Computed values

With AK13, we obtain for CsCdTlF4 (I4mm) (on the lattice of CsMgTlF4) an average high-frequency dielectric constant of 2.644, a long-wavelength refractive index n_∞ averaged over polarisation directions of 1.626 and an optical birefringence (extraordinary minus ordinary) of -0.017.

With r²SCAN, we obtain for ordered Rb0.75Na0.25I (Cmmm) a hole conductivity effective mass (directional harmonic mean) of 1.124 m_0.

Calculations on AgIrLa2 (P4/mmm) with r2SCAN+D3(BJ)+SOC yield a cell volume per atom of 24 Å3/atom.

Calculations on SnPtCa2 (P4/mmm) with GGA-PBEsol (remark: without LO-TO splitting) yield an ω_max(Γ) of 215 cm^-1.

Calculations on Cu3Ca2 (Immm) with r2SCAN+rVV10 yield a density of electronic states g(E) within roughly 0.2 eV on either side of the Fermi level of 0.496 states/eV per atom.

Calculations on Mg7S2Se3Te2 (R3m) with HSE06 yield a cell volume per atom of 27 Å3/atom.

Calculations on TaNbPt3 (Cmcm) with HSE06 yield a theoretical E_gap of 0.0 eV.

Calculations on Al5NP4 (Imm2) with GFN1-xTB (tight binding) yield a lowest zone-center optical phonon frequency (negative if imaginary) of 93.49 cm^-1.

With r2SCAN+D3(BJ), we obtain for MgSb2F8 (C2/m) (remark: doubtful) a m_e* of 1.33 m_0.

With r²SCAN, we obtain for ordered InP0.2As0.4Sb0.4 (C2/m) a lowest zone-center optical phonon frequency (negative if imaginary) of 42.11 cm^-1.

With AM05, we obtain for Sc3La2P4As (Imm2) (+2.4% biaxial strain in the (010) plane, other dimensions held) a density of electronic states g(E) within roughly 0.2 eV on either side of the Fermi level of 0.122 states/eV per atom.

With AK13, we obtain for wolframite-type ScNbO4 (P2/c) (+2% uniaxial strain along [001]) an average high-frequency dielectric constant of 5.050 and a long-wavelength refractive index n_∞ averaged over polarisation directions of 2.247.

With GGA-PBEsol, we obtain for K4H2O2BrCl (Pm) a total (electronic + ionic) dielectric constant of 7.

With DD-r2SCANH, we obtain for YSi2TaO8 (I-4m2) a theoretical minimum direct energy gap of 6.380 eV.

With HSE06, we obtain for Au2Zn3 (R-3m) (on the lattice of Pd2Zn3) a theoretical E_gap of 0.0 eV.

With r²SCAN, we obtain for ordered Sc0.4In0.4Ga0.2N (R-3m) a total (electronic + ionic) dielectric constant of 42.